Calculated properties

TlErTe2 in R-3m by r2SCAN+rVV10 -> particle elongation (Gibbs–Wulff construction) 1, flatness of the equilibrium crystal shape 1.49, area-weighted mean surface energy from the Wulff construction 0.42 J/m², formation energy of a 5 nm nanoparticle -1.096 eV per atom, equilibrium crystal shape (ECS) sphericity Ψ 0.865
Ag2InTe3 in Cc by r2SCAN+rVV10 (remark: with most of the surface rearranged) -> particle elongation (Gibbs–Wulff construction) 1.05, flatness of the equilibrium crystal shape 1.02, area-weighted mean surface energy from the Wulff construction 0.40 J/m², formation energy of a 5 nm nanoparticle -0.081 eV per atom, equilibrium crystal shape (ECS) sphericity Ψ 0.96
Sc4As3S in Cmmm by r2SCAN+rVV10 -> particle elongation (Gibbs–Wulff construction) 1.05, flatness of the equilibrium crystal shape 1.001, area-weighted mean surface energy from the Wulff construction 0.87 J/m², formation energy of a 5 nm nanoparticle -1.615 eV per atom, equilibrium crystal shape (ECS) sphericity Ψ 0.81
Na4BaBi2 in R-3m by r2SCAN+rVV10 -> particle elongation (Gibbs–Wulff construction) 1, flatness of the equilibrium crystal shape 1.16, percentage of total facet area from the dominant form in the equilibrium morphology 43 %, area-weighted mean surface energy from the Wulff construction 0.422 J/m², formation energy of a 5 nm nanoparticle -0.572 eV per atom, equilibrium crystal shape (ECS) sphericity Ψ 0.90
rutile (TiO2) by r2SCAN -> particle elongation (Gibbs–Wulff construction) 1.61, flatness of the equilibrium crystal shape 1, percentage of total facet area from the dominant form in the equilibrium morphology 46 %, area-weighted mean surface energy from the Wulff construction 0.976 J/m², formation energy of a 5 nm nanoparticle -3.229 eV per atom, equilibrium crystal shape (ECS) sphericity Ψ 0.91; vs experimental value: mean surface energy = 2.2 J/m² (rutile, calorimetry)
CaV2O4 in I41/a by r2SCAN -> particle elongation (Gibbs–Wulff construction) 1.11, flatness of the equilibrium crystal shape 1, area-weighted mean surface energy from the Wulff construction 1.17 J/m², formation energy of a 5 nm nanoparticle -2.695 eV per atom, equilibrium crystal shape (ECS) sphericity Ψ 0.95, A({001})/A_total from the Wulff construction 0.0 %
Ti4SnSb in I4mm by r2SCAN -> particle elongation (Gibbs–Wulff construction) 1, flatness of the equilibrium crystal shape 1.312, percentage of total facet area from the dominant form in the equilibrium morphology 42 %, area-weighted mean surface energy from the Wulff construction 1.28 J/m², formation energy of a 5 nm nanoparticle -0.243 eV per atom, equilibrium crystal shape (ECS) sphericity Ψ 0.90
ordered Ga0.875Al0.125As in F-43m by r2SCAN+rVV10 -> particle elongation (Gibbs–Wulff construction) 1, flatness of the equilibrium crystal shape 1, area-weighted mean surface energy from the Wulff construction 0.89 J/m², formation energy of a 5 nm nanoparticle -0.296 eV per atom, equilibrium crystal shape (ECS) sphericity Ψ 0.919
CsTbCdTe3 in Cmcm by r2SCAN+rVV10 -> particle elongation (Gibbs–Wulff construction) 1.06, flatness of the equilibrium crystal shape 1.59, percentage of total facet area from the dominant form in the equilibrium morphology 30 %, area-weighted mean surface energy from the Wulff construction 0.39 J/m², formation energy of a 5 nm nanoparticle -1.187 eV per atom, equilibrium crystal shape (ECS) sphericity Ψ 0.886
PdZrF6 in R-3 by r2SCAN -> particle elongation (Gibbs–Wulff construction) 1.104, flatness of the equilibrium crystal shape 1, percentage of total facet area from the dominant form in the equilibrium morphology 62 %, area-weighted mean surface energy from the Wulff construction 0.42 J/m², formation energy of a 5 nm nanoparticle -2.965 eV per atom, equilibrium crystal shape (ECS) sphericity Ψ 0.91
Hf2HgN in Cmcm by r2SCAN -> particle elongation (Gibbs–Wulff construction) 1.05, flatness of the equilibrium crystal shape 1.432, percentage of total facet area from the dominant form in the equilibrium morphology 32 %, area-weighted mean surface energy from the Wulff construction 1.48 J/m², formation energy of a 5 nm nanoparticle -0.844 eV per atom, equilibrium crystal shape (ECS) sphericity Ψ 0.90
FeB2 in Pnma by r2SCAN+rVV10 -> particle elongation (Gibbs–Wulff construction) 1.08, flatness of the equilibrium crystal shape 1.14, percentage of total facet area from the dominant form in the equilibrium morphology 22 %, area-weighted mean surface energy from the Wulff construction 3.403 J/m², formation energy of a 5 nm nanoparticle 0.033 eV per atom, equilibrium crystal shape (ECS) sphericity Ψ 0.95
GdNb2O6 in P-1 by r2SCAN+rVV10 -> particle elongation (Gibbs–Wulff construction) 1.3, flatness of the equilibrium crystal shape 1.03, percentage of total facet area from the dominant form in the equilibrium morphology 19 %, area-weighted mean surface energy from the Wulff construction 1.05 J/m², formation energy of a 5 nm nanoparticle -3.036 eV per atom, equilibrium crystal shape (ECS) sphericity Ψ 0.903
CaZn(CO3)2 in R-3 by r2SCAN -> particle elongation (Gibbs–Wulff construction) 1, flatness of the equilibrium crystal shape 1.36, percentage of total facet area from the dominant form in the equilibrium morphology 82 %, area-weighted mean surface energy from the Wulff construction 0.53 J/m², formation energy of a 5 nm nanoparticle -1.954 eV per atom, equilibrium crystal shape (ECS) sphericity Ψ 0.858
Hf4CdIn10Al in P4mm by r2SCAN+rVV10 -> particle elongation (Gibbs–Wulff construction) 1, flatness of the equilibrium crystal shape 1.07, area-weighted mean surface energy from the Wulff construction 1.14 J/m², formation energy of a 5 nm nanoparticle 0.011 eV per atom, equilibrium crystal shape (ECS) sphericity Ψ 0.92, A({001})/A_total from the Wulff construction 10.7 %
LaGaSn in P3m1 by r2SCAN+rVV10 -> particle elongation (Gibbs–Wulff construction) 1, flatness of the equilibrium crystal shape 1.015, percentage of total facet area from the dominant form in the equilibrium morphology 37 %, area-weighted mean surface energy from the Wulff construction 1.01 J/m², formation energy of a 5 nm nanoparticle -0.615 eV per atom, equilibrium crystal shape (ECS) sphericity Ψ 0.94